{"formula": "W_Hf defect near the amorphous HfO2/1L WS2 interface", "case": "2.3 Å deep in the a-HfO2 layer measured from interface 1, bonded to 6 O", "xc": "HISS", "remark": "one site in one model; shallow levels aren't counted", "equilibrium defect charge for any Fermi-level position within the band gap of monolayer WS2 [e]": 2}